Simulation summary

With r²SCAN on HSE06 geometries, we obtain for Ga on Zr's site next to N on O's site in monoclinic ZrO2 (P21/c) (charge -1, spin 1/2, on the O site with 3 Zr at a mean 2.09 Å, about C1 symmetry, nucleus: Zr with 6 O at 2.05 to 2.30 Å and 1 N at 2.21 Å, 2.21 Å from the atom with the most spin) (remark: this charge is never the stable one; the isotropic part lacks core polarization; in a test radical the isotropic part was over 25% off the all-electron value) an axial hyperfine parameter b of ⁹¹Zr (defined by A∥ = a + 2b) of 0.57 MHz. With DD-PBE0 on HSE06 geometries, we obtain for Si on C's site next to vanadium (V, which isn't a vacancy) on Si's site in 4H-SiC (P63mc) (4H polytype, charge +2, spin 1/2, on the hexagonal site of C and the hexagonal site of Si, about Cs symmetry, nucleus: Si with 4 C at 1.86 to 1.93 Å and 1 V at 2.64 Å, 2.64 Å from the atom with the most spin) (remark: the isotropic part lacks core polarization) a ²⁹Si a_iso of -7.46 MHz and an anisotropic part b of the silicon-29 hyperfine interaction (where A∥ = a + 2b) of 0.29 MHz.